Task: estimate the GGA-PBE result for InFe2GaO6 in P-3m1 (+1.5% biaxial strain in the (10-10) plane, other dimensions held).
Answer: mean distance to the closest neighbouring atom 2.021 angstrom, minimum first-shell coordination distance d_min of Ga 2.112 angstrom and maximum first-shell Ga–neighbour separation r_max 2.146 angstrom

Task: estimate the GGA-PBEsol result for Cr3MnSe4 in P2/m (remark: not the ground state).
Answer: mean distance to the closest neighbouring atom 2.573 angstrom, lattice parameter b 3.702 angstrom, c 6.417 angstrom, conventional unit-cell parameter β 90.05 deg and Se-site bond length averaged over the 6 nearest neighbours 2.588 angstrom

Q: What does r²SCAN give for Sr2Pt2Cd in Immm (+6.75% [100]/[010] shear strain)?
A: The mean distance to the closest neighbouring atom is 2.887 angstrom, the minimum first-shell coordination distance d_min of Pt is 2.708 angstrom and the maximum first-shell Pt–neighbour separation r_max is 2.868 angstrom.

Q: What does GGA-PBEsol give for Cs2O6IBr in Cm (remark: doubtful)?
A: The mean distance to the closest neighbouring atom is 2.036 angstrom.